Simulation summary

r2SCAN run on ordered PbS0.25Se0.5Te0.25 (P2/m) finished: lowest Γ-point phonon frequency excluding acoustic modes (imaginary reported as negative) = -48.95 cm^-1
rVV10 run on HfSnSe4 (C2/m) finished: lowest Γ-point phonon frequency excluding acoustic modes (imaginary reported as negative) = 29.13 cm^-1
HSE06 run on SnSi3Ge6 (Cm), at 2 GPa finished: lowest Γ-point phonon frequency excluding acoustic modes (imaginary reported as negative) = 70.57 cm^-1
PBEsol run on TaCo2Ni (P4/mmm) finished: lowest Γ-point phonon frequency excluding acoustic modes (imaginary reported as negative) = 162.4 cm^-1
PBEsol run on NaHf2N3 (P-3m1), -0.5% biaxial strain in the (0001) plane finished: lowest Γ-point phonon frequency excluding acoustic modes (imaginary reported as negative) = 72.74 cm^-1
PET-OMAD-S (machine-learned potential) run on NbRuSi (P-6m2), on the lattice of NbRuGe finished: lowest Γ-point phonon frequency excluding acoustic modes (imaginary reported as negative) = 82.78 cm^-1
PBEsol run on Ca2Au3Si (R-3m) finished: lowest Γ-point phonon frequency excluding acoustic modes (imaginary reported as negative) = 45.86 cm^-1, basal-plane ρe-ph at 300 K = 19.17 μΩ·cm, phonon contribution to the c-axis resistivity at 300 K = 14.03 μΩ·cm, λep = 0.420, electron mean free path (EMFP) at 300 K = 8.388 nm
PET-OMat-S+D3(BJ) (machine-learned potential) run on ZnIn2S2Se2 (P1), at 2 GPa finished: lowest Γ-point phonon frequency excluding acoustic modes (imaginary reported as negative) = 71.01 cm^-1
SevenNet-0 (machine-learned potential) run on MgLaNi2Zn2 (P-3m1) finished: lowest Γ-point phonon frequency excluding acoustic modes (imaginary reported as negative) = 63.22 cm^-1
MACE-MPA-0 (machine-learned potential) run on YNiZn4 (P-6m2) finished: lowest Γ-point phonon frequency excluding acoustic modes (imaginary reported as negative) = 60.97 cm^-1
r2SCAN run on YCrF6 (R-3), on the lattice of BiCrF6 finished: lowest Γ-point phonon frequency excluding acoustic modes (imaginary reported as negative) = 109.9 cm^-1
PBEsol run on NaAuTe (P6_3mc) finished: lowest Γ-point phonon frequency excluding acoustic modes (imaginary reported as negative) = 24.76 cm^-1